Within r2SCAN+rVV10, K9BiP4S16 (P2_12_12, No. 18) is found to have a nearest neighbours (P–S) of 2.02 Å, a nearest neighbours (Bi–S) of 2.84 Å and a nearest neighbours (K–S) of 3.16 Å. Within r²SCAN, MgAu7Ga2Bi2 (C2/m, No. 12) is found to have a nearest neighbours (Au–Ga) of 2.50 Å, a nearest neighbours (Au–Bi) of 2.89 Å, a nearest neighbours (Au–Au) of 2.91 Å and a nearest neighbours (Mg–Au) of 2.91 Å. Within r2SCAN+rVV10, TcCl2F5 (P-1, No. 2) is found to have a nearest neighbours (Tc–F) of 1.84 Å and a nearest neighbours (Cl–Cl) of 1.98 Å. Ti4InGaC2 (P-6m2) was studied in r²SCAN, where its nearest neighbours (Ti–C) equals 2.11 Å, its nearest neighbours (Ti–Ga) equals 2.83 Å and its nearest neighbours (Ti–In) equals 3.02 Å. Mg2PtNpO8 (Cmmm, No. 65) was studied in r²SCAN, where its nearest neighbours (Pt–O) equals 1.88 Å, its nearest neighbours (Np–O) equals 1.93 Å and its nearest neighbours (Mg–O) equals 2.06 Å. Within r2SCAN+rVV10, C26H24CoF2N8O10 (P-1) is found to have a nearest neighbours (O–H) of 0.97 Å, a nearest neighbours (N–H) of 1.02 Å, a nearest neighbours (C–H) of 1.08 Å, a nearest neighbours (C–O) of 1.22 Å, a nearest neighbours (C–N) of 1.32 Å and a nearest neighbours (C–F) of 1.35 Å. Within r2SCAN+rVV10, BaCaInN (Cmcm, No. 63) is found to have a nearest neighbours (Ca–N) of 2.41 Å, a nearest neighbours (Ba–N) of 2.68 Å and a nearest neighbours (In–In) of 2.90 Å. Within r2SCAN+rVV10, Ba2Ag2US5 (C2/m, No. 12) is found to have a nearest neighbours (Ag–S) of 2.50 Å, a nearest neighbours (U–S) of 2.67 Å and a nearest neighbours (Ba–S) of 3.11 Å. Within r2SCAN+U, Li2NiNpO6 (P1, No. 1) is found to have a nearest neighbours (Ni–O) of 1.88 Å, a nearest neighbours (Np–O) of 1.91 Å and a nearest neighbours (Li–O) of 1.95 Å. Within r²SCAN, NaBrF2 (P6_3/mmc, No. 194) is found to have a nearest neighbours (Br–F) of 1.99 Å and a nearest neighbours (Na–F) of 2.37 Å. Within r2SCAN+rVV10, C14H11N3S (C2, No. 5) is found to have a nearest neighbours (H–N) of 1.02 Å, a nearest neighbours (C–H) of 1.08 Å, a nearest neighbours (C–N) of 1.31 Å, a nearest neighbours (C–C) of 1.38 Å, a nearest neighbours (N–N) of 1.38 Å and a nearest neighbours (C–S) of 1.66 Å. Within r2SCAN+rVV10, C16H17BrClNO2 (P-1) is found to have a nearest neighbours (C–Br) of 1.91 Å.